Formula & Space group & System & Theory & Electron work function [eV] \\
\hline
monoclinic LaGa3 & C2/m, #12 & (001) surface plane, 13.9 Å slab & HSEsol & 3.96 \\